{"formula": "gas-phase reaction SnCl(NMe2)3 → SnCl(NMe2)2 + NMe2", "xc": "PBE0-D3(BJ)", "remark": "not checked against measurements", "BDE_298 [kJ/mol]": 208.2, "molar reaction entropy Δ_rS_m at 298 K and 1 bar [J/(mol K)]": 211}
{"formula": "AlH(CH3)2 on the Al/Ni-terminated (110) surface of NiAl", "xc": "rev-vdW-DF2", "remark": "this method missed its lab check", "adsorption energy (negative values indicate binding) [eV]": -1.78, "formation energy relative to Al(s), CH4(g) and H2(g) [eV]": 0.01}
{"formula": "bixbyite diindium trioxide", "case": "Ge_In, at the 8a Wyckoff position, CN = 6 (O), d_avg = 2.18 Å, growth conditions most favourable for incorporation, Δμ(Ge) = 0 eV, Δμ(In) = -0.51 eV, zero = pure element", "xc": "r2SCAN with HSE06 band edges + a hydrogenic model with r2SCAN's band mass", "remark": "not checked against measurements", "formation energy (charge 0, Fermi level at VBM) [eV]": 0.06}
{"formula": "α-cristobalite SiO2(101) with 4.9 single silanols per nm²", "case": "etch step (*O)3Si(OH) + HCOOH(g) → (*O)2Si(OCHO)(OH) + *OH (HCOOH breaking the Si-O back bond), 1.63 nm² cell", "xc": "r2SCAN+rVV10", "remark": "not checked against measurements", "energy of adsorption before reaction (negative = favourable) [eV]": -0.85, "ΔE (separated reactants → product) [eV]": 0.59, "energy change on forming the product from the separated reactants at the most favourable site identified [eV]": -0.23}
{"formula": "the gas-phase dissociative electron attachment e⁻ + Ru(CO)(PH3) → Ru(PH3)⁻ + CO", "xc": "B2GP-PLYP-D3(BJ)//ωB97X-D3(BJ)", "remark": "not checked against measurements; a ground state's spin is unsure", "thermochemical onset at 0 K [eV]": 1.72}
{"formula": "amorphous In-Ga-Zn-O (In:Ga:Zn = 4:2:3)", "case": "Ga atom (bonded to 5 O; 3.57 Å from the defect) at interstitial H (charge -1; as a hydroxyl; nearest metals Ga at 2.2 Å, Zn at 2.2 Å, Ga at 2.5 Å, Zn at 2.6 Å and In at 3.1 Å)", "xc": "LAK on r2SCAN geometries", "remark": "such values missed their lab check; a learned potential made the glass; metals trap two of the electrons, and in HSE06 such forms are almost never as stable as charge +1; includes a lasting rearrangement of the glass", "⁷¹Ga QCC (C_Q) [MHz]": -11.4}
{"formula": "a shorted capacitor of polar (Pca21) Hf0.5Zr0.5O2 (001) between Ti-ended TiN(111) electrodes", "case": "8 cation planes thick, ordered alloy, rock-salt TiN strained to fit the film, abrupt single-domain model, polarization counted from cubic fluorite, polarized from bottom to top, with one O vacancy between cation planes 7 and 8 from the bottom, on a site that is threefold in the bulk, one per 79 Å², neutral cell, planes counted from the interface that the polarization points away from", "xc": "r2SCAN+rVV10", "remark": "not checked against measurements; the film became distorted at an interface", "LDOS at E_F (cation plane 1) [per eV per cation]": 0.23, "LDOS at E_F (cation plane 2) [per eV per cation]": 0.013, "LDOS at E_F (cation plane 3) [per eV per cation]": 0.0018, "LDOS at E_F (cation plane 4) [per eV per cation]": 0.00043, "LDOS at E_F (cation plane 5) [per eV per cation]": 0.0021, "LDOS at E_F (cation plane 6) [per eV per cation]": 0.020}
{"formula": "interstitial H in amorphous In-Ga-Zn-O with an In:Ga:Zn atomic ratio of 1:1:4", "case": "q = +1, H attached to an O that binds Zn at 1.99 Å, 2.04 Å and 2.14 Å, with the second-nearest O 1.9 Å from H", "xc": "DFT (r2SCAN)", "remark": "a learned potential made the glass; this method's wavenumbers just missed their lab check", "ν_O-H (harmonic) [1/cm]": 3359, "O–H bond distance [Å]": 0.984, "q_Bader(H) [e]": 0.60}